Simulation summary

SiMnSe4 in C2/m by GGA-PBEsol => density of states within about 0.2 eV of the Fermi level 0.218 states/eV per atom, spin polarisation near the Fermi level 1.19 %, largest spin moment on one atom 3.187 μB
Ni6MnZr in P4/mmm by GGA-PBEsol => density of states within about 0.2 eV of the Fermi level 0.859 states/eV per atom, spin polarisation near the Fermi level -10.42 %, shear modulus (Hill average) 89.51 GPa, Young's modulus (Hill average) 233.2 GPa, elastic constant C11 332.5 GPa, elastic constant C12 102.3 GPa
Ru3Mo in Pmm2, -1% [010] uniaxial strain by BLYP => density of states within about 0.2 eV of the Fermi level 0.922 states/eV per atom, mean Fermi velocity 4.556 10⁵ m/s
Al4NiRh2 in R-3m, -4.5% biaxial strain parallel to (0001) by r²SCAN => density of states within about 0.2 eV of the Fermi level 0.245 states/eV per atom, energy relative to the unstrained cell 58.73 meV/atom, mean in-plane stress, positive in tension -14.85 GPa
LiScTaCoCu2Al3 in Pm, -1.6% biaxial strain in the (001) plane by HSE => density of states within about 0.2 eV of the Fermi level 0.457 states/eV per atom, energy relative to the unstrained cell 3.544 meV/atom, mean in-plane stress, positive in tension -2.627 GPa
ordered Ba0.5Sr0.5Sn2 in P2/m by DFT-LDA => density of states within about 0.2 eV of the Fermi level 0.106 states/eV per atom
Ti4CrPt3 in P4/mmm, on the lattice of Ti4CrNi3 by r²SCAN => density of states within about 0.2 eV of the Fermi level 0.935 states/eV per atom
Cu3Ni3Sc2 in R32 by SCAN+rVV10 => density of states within about 0.2 eV of the Fermi level 0.552 states/eV per atom
CoIr2Nb in Ama2, fixed WIr2Co cell by HSEsol+SOC => density of states within about 0.2 eV of the Fermi level 0.356 states/eV per atom
TaPtS3Se in P3m1 by DFT-LDA => density of states within about 0.2 eV of the Fermi level 0.362 states/eV per atom
Au3BaSi in P4/nmm by GGA-PBEsol => density of states within about 0.2 eV of the Fermi level 0.502 states/eV per atom, shear modulus (Hill average) 23.63 GPa, Young's modulus (Hill average) 64.90 GPa, elastic constant C11 94.02 GPa, elastic constant C12 71.13 GPa, elastic constant C13 84.70 GPa
In4Pd3 in C2/m by MS-B86bl => density of states within about 0.2 eV of the Fermi level 0.374 states/eV per atom
Pd8Ir in I4/mmm by r²SCAN => density of states within about 0.2 eV of the Fermi level 1.912 states/eV per atom
Ca2AgAuAs2 in P-6m2 by GGA-PBEsol => density of states within about 0.2 eV of the Fermi level 0.050 states/eV per atom
PdErAs in F-43m, fixed ErPdSb cell by r²SCAN => density of states within about 0.2 eV of the Fermi level 2.496 states/eV per atom, mean Fermi velocity 0.360 10⁵ m/s, spin polarisation near the Fermi level -96.00 %, largest spin moment on one atom 2.840 μB
TaSe2 in Fmm2, -2% biaxial strain parallel to (010) by r2SCAN-L => density of states within about 0.2 eV of the Fermi level 0.799 states/eV per atom, mean Fermi velocity 2.603 10⁵ m/s
Pd2B in Pnnm, P = 4 GPa by rSCAN => density of states within about 0.2 eV of the Fermi level 0.258 states/eV per atom
CrNi3 in Pmmm by r²SCAN (remark: doubtful: it relaxed to a cell whose proportions differ from the given one's by over 8%) => density of states within about 0.2 eV of the Fermi level 1.034 states/eV per atom, mean Fermi velocity 2.478 10⁵ m/s, spin polarisation near the Fermi level 39.75 %, largest spin moment on one atom 2.472 μB
AgNiSrSi in R3m by GGA-PBEsol => density of states within about 0.2 eV of the Fermi level 0.490 states/eV per atom, mean Fermi velocity 5.564 10⁵ m/s
CoCuRu in P3m1 by r²SCAN => density of states within about 0.2 eV of the Fermi level 0.774 states/eV per atom, spin polarisation near the Fermi level -26.11 %, largest spin moment on one atom 1.986 μB
ordered Ta0.5Nb0.5Ir3 in P-6m2, +4.5% biaxial strain parallel to (0001) by TM => density of states within about 0.2 eV of the Fermi level 0.444 states/eV per atom, energy relative to the unstrained cell 117.8 meV/atom, mean in-plane stress, positive in tension 25.49 GPa
Ir6ZrHfB in F-43m, +1.5% biaxial strain parallel to (001) by AM05 => density of states within about 0.2 eV of the Fermi level 0.404 states/eV per atom
NiCu2Al4 in Cmmm by MS2 => density of states within about 0.2 eV of the Fermi level 0.191 states/eV per atom
Ni2Se3 in R-3, -0.5% biaxial strain parallel to (0001) by r²SCAN => density of states within about 0.2 eV of the Fermi level 0.580 states/eV per atom, energy relative to the unstrained cell 0.529 meV/atom, mean in-plane stress, positive in tension -0.845 GPa
NbRuCoIr in F-43m by DFT-LDA => density of states within about 0.2 eV of the Fermi level 2.060 states/eV per atom, mean Fermi velocity 1.839 10⁵ m/s, spin polarisation near the Fermi level -25.15 %, largest spin moment on one atom 0.806 μB
SnAlPt2Ca in P4/nmm by rSCAN => density of states within about 0.2 eV of the Fermi level 0.545 states/eV per atom
Ga2CoHf6 in P-62m, P = 8 GPa by TPSS => density of states within about 0.2 eV of the Fermi level 1.055 states/eV per atom
Ga2ZnCuAu4 in P4/mmm, fixed Rh4CuZnGa2 cell by HSE => density of states within about 0.2 eV of the Fermi level 0.168 states/eV per atom
Pt6MnCr in P4/mmm, +2% biaxial strain in (110), no Poisson relaxation by GGA-PBEsol => density of states within about 0.2 eV of the Fermi level 1.200 states/eV per atom, spin polarisation near the Fermi level 48.66 %, largest spin moment on one atom 3.784 μB, mean in-plane stress, positive in tension 10.51 GPa
Ga3ZnCo4 in P4/mmm by HISS => density of states within about 0.2 eV of the Fermi level 0.163 states/eV per atom, shear modulus (Hill average) 121.5 GPa, Young's modulus (Hill average) 305.3 GPa, elastic constant C11 347.8 GPa, elastic constant C12 144.9 GPa, elastic constant C13 140.5 GPa
SnAl2N in P63/mmc, fixed Sc2SnN cell by GGA-PBEsol => density of states within about 0.2 eV of the Fermi level 0.488 states/eV per atom
VTiGe4 in F222, +2.4% biaxial strain parallel to (001) by r²SCAN => density of states within about 0.2 eV of the Fermi level 0.453 states/eV per atom, energy relative to the unstrained cell 11.61 meV/atom, mean in-plane stress, positive in tension 4.994 GPa